formula  space group  case  theory  remark  result
La₄Ni₂Pd  Cc  -  r2SCAN meta-GGA  -  Pd 4d orbital occupancy per atom 9.2; mean energy of the filled palladium 4d states measured from the Fermi level -3.39 eV
Sr₂PtAlO₆  R3̄m  -  r2SCAN meta-GGA  -  Pt-site μ_spin magnitude (incl. SOC) 0.01 μB; O-site μ_spin magnitude (incl. SOC) 0.00 μB; total spin moment (SOC included) 0.02 μB per formula unit
InAlSeS₂  Cmc2₁  -  r²SCAN+rVV10  -  shortest Al–S bond length 2.22 angstrom; shortest Al–Se bond length 2.41 angstrom; shortest In–S bond length 2.55 angstrom
CsPuVS4  P21/m  -  r²SCAN+rVV10  -  average Cs Bader charge 0.83 e; average Pu Bader charge 1.81 e; average V Bader charge 1.52 e; average S Bader charge -1.04 e
Ca₆MgAg₂  Immm  -  r2SCAN meta-GGA  -  formation enthalpy -0.2 eV/atom
NpNbO₄  C2/c  -  r²SCAN shifted to the HSE06 gap  -  calculated absorption onset energy minus bandgap 0.02 eV; threshold energy for direct absorption of 10 per micrometer 1.84 eV; direct-transition absorption coefficient α(589 nm) 23 per μm; photovoltaic efficiency limit of a 0.5 μm film from direct optical transitions 27.4 %
Ti₄C₃Bi  R3̄m  -  r2SCAN meta-GGA  -  total DOS at the Fermi energy calculated with SOC 0.49 per eV per atom
HoCrO₄F  C2/m  -  r2SCAN meta-GGA  -  energy spacing of the two uppermost valence bands 0.16 eV
C20H16Cl2N2O4Zn2  P-1  -  r²SCAN+rVV10  -  single-crystal elastic constant C44 17.5 GPa; single-crystal elastic constant C55 6.8 GPa; single-crystal elastic constant C66 8.7 GPa; single-crystal elastic constant C14 -10.2 GPa; single-crystal elastic constant C15 -0.3 GPa; single-crystal elastic constant C16 -2.8 GPa
half-Heusler GdNiBi  -  -  r2SCAN meta-GGA  -  Gd 5d orbital occupancy per atom 2.3; centre of gravity of the occupied Gd 5d states with respect to the top of the valence band -2.44 eV; Gd 4f orbital occupancy per atom 7.1; centre of gravity of the occupied Gd 4f states with respect to the top of the valence band -5.23 eV; Ni 3d orbital occupancy per atom 8.9; centre of gravity of the occupied Ni 3d states with respect to the top of the valence band -1.67 eV
Mg4Ru5P2  Pbam  99Ru Mössbauer spectrum  r2SCAN meta-GGA  -  average isomer shift relative to Ru metal -0.50 mm/s
C₁₀H₁₇ON  P1  -  HSE06 hybrid DFT  -  calculated minimum direct band gap 6.95 eV; calculated band gap including spin-orbit coupling 6.95 eV
Pb6PoS5  C2/m  -  r²SCAN+rVV10  -  V/N 28 Å^3/atom
La₂CoRh₃As₄  P4̄m2  -  r2SCAN meta-GGA  -  Co quadrupolar coupling constant CQ (absolute value) 20.8 MHz; highest NQR transition frequency for Co 4.46 MHz
Ba₄FeOs₂O₁₂  R3̄m  -  r2SCAN meta-GGA  metallic, and in good metals electrons carry most of the heat  B/G 2.04; longitudinal sound velocity 5.05 km s⁻¹; shear wave velocity 2.75 km s⁻¹; mean sound speed 3.07 km s⁻¹; Debye characteristic temperature 383 K; minimum lattice thermal conductivity 1.0 W m⁻¹ K⁻¹
NaLi₃Ti₂O₆  C2/m  -  r2SCAN meta-GGA  -  average Na Bader charge 0.86 e; average Li Bader charge 0.90 e; average Ti Bader charge 2.31 e; average O Bader charge -1.36 e
Mg2Ni3In3  P63/mcm  -  r2SCAN meta-GGA  -  interband part of Im ε(ω) at a photon energy of 0.5 eV 69; interband part of Im ε(ω) at a photon energy of 0.75 eV 44; interband part of Im ε(ω) at a photon energy of 1 eV 38; interband part of Im ε(ω) at a photon energy of 1.25 eV 41; interband part of Im ε(ω) at a photon energy of 1.5 eV 45; interband part of Im ε(ω) at a photon energy of 2 eV 20
Mn₃(AsO₄)₂  P2₁/c  -  r²SCAN+U shifted to the HSE06 gap  -  threshold energy for direct absorption of 1 per micrometer 4.15 eV; calculated absorption onset energy minus bandgap 1.07 eV; threshold energy for direct absorption of 10 per micrometer 5.47 eV; direct-transition absorption coefficient α(589 nm) 0.00 per μm; photovoltaic efficiency limit of a 0.5 μm film from direct optical transitions 0.1 %
Au₂ZnIn  P4mm  -  r2SCAN meta-GGA  -  calculated VBM–CBM gap 0.0 eV
Hf₂TiNi₄As₄  Pm  -  r2SCAN meta-GGA  -  orbital-resolved DOS at EF for Hf 5d (eV⁻¹ per Hf atom) 0.25; orbital-resolved DOS at EF for Ti 3d (eV⁻¹ per Ti atom) 0.50; orbital-resolved DOS at EF for Ni 3d (eV⁻¹ per Ni atom) 0.17; orbital-resolved DOS at EF for As 4s (eV⁻¹ per As atom) 0.005; orbital-resolved DOS at EF for As 4p (eV⁻¹ per As atom) 0.060
BaPu₂F₈  P1̄  -  r2SCAN meta-GGA  -  m*_DOS (electrons) 20 m_0; effective DOS Nc (T = 300 K) 2.2e+21 cm⁻³; energy of the next same-spin conduction band above the lowest conduction band 0.02 eV; density of states effective mass of holes 36 m_0; hole effective density of states (Nv) at 300 K 5.5e+21 cm⁻³; energy offset ΔE to the next same-spin valence band 0.00 eV
PtICl₃  C2/m  -  r²SCAN+rVV10 shifted to the HSE06 gap  -  static refractive index n(0) 2.74; high-frequency dielectric constant ε∞ 7.52; n at 589 nm 3.61; static electronic birefringence 0.376; birefringence at a wavelength of 589 nm 1.022; threshold energy for direct absorption of 1 per micrometer 1.73 eV
Ag₅In₂Ga₄  C2/m  -  r2SCAN meta-GGA  -  intensity reflection coefficient at 450 nm 76 %; intensity reflection coefficient at 550 nm 77 %; intensity reflection coefficient at 633 nm 78 %; intensity reflection coefficient at 650 nm 78 %
Hf₄InGaC₂  P6̄m2  -  r2SCAN meta-GGA  -  orbital-resolved DOS at EF for Hf 5d (eV⁻¹ per Hf atom) 0.38; orbital-resolved DOS at EF for In 5s (eV⁻¹ per In atom) 0.028; orbital-resolved DOS at EF for In 5p (eV⁻¹ per In atom) 0.11; orbital-resolved DOS at EF for Ga 4s (eV⁻¹ per Ga atom) 0.024; orbital-resolved DOS at EF for Ga 4p (eV⁻¹ per Ga atom) 0.12; orbital-resolved DOS at EF for C 2p (eV⁻¹ per C atom) 0.032
HgRuCl₆  C2/m  -  r²SCAN+rVV10  -  conduction-band mass along the layers 8.7 m_0; m*_DOS (electrons) 10 m_0; effective DOS Nc (T = 300 K) 8.1e+20 cm⁻³; energy of the next same-spin conduction band above the lowest conduction band 0.00 eV; hole eff. mass 1.7 m_0; effective hole mass in the layer plane 1.1 m_0
BaPbSiS₄  P2₁/m  -  r²SCAN+rVV10  -  effective mass of holes at an angle of 4° to [101] 1.6 m_0; hole effective mass along the b axis 1.8 m_0; effective mass of holes at an angle of 12° to [101̄] 7.5 m_0
La₆US₁₂  R3̄  -  r²SCAN+rVV10  -  average La Bader charge 1.94 e; average U Bader charge 2.21 e; average S Bader charge -1.16 e
orthorhombic Cu₂ZnSiSe₄  -  -  r2SCAN meta-GGA  -  mean Bader atomic volume of copper 15.1 Å^3; mean Bader atomic volume of zinc 14.6 Å^3; mean Bader atomic volume of silicon 9.3 Å^3; mean Bader atomic volume of selenium 28.7 Å^3
La₂MgNi₁₆  R3m  -  r2SCAN meta-GGA  -  B0 150 GPa
chalcopyrite TlCuS₂  -  -  r2SCAN meta-GGA  -  Vzz at the S nucleus -7.97 ×10²¹ V/m²; η of the EFG at S 0.46; S quadrupolar coupling constant CQ (absolute value) 13.4 MHz; highest NQR transition frequency for S 6.93 MHz
CaRhAuGa2  P4/nmm  -  r2SCAN meta-GGA  -  interband part of Im ε(ω) at a photon energy of 0.5 eV 80; interband part of Im ε(ω) at a photon energy of 0.75 eV 54; interband part of Im ε(ω) at a photon energy of 1 eV 45; interband part of Im ε(ω) at a photon energy of 1.25 eV 23; interband part of Im ε(ω) at a photon energy of 1.5 eV 17; interband part of Im ε(ω) at a photon energy of 2 eV 14
RbK₃Ag₂Bi₂  Pm  -  r²SCAN+rVV10  -  effective mass of electrons 0.24 m_0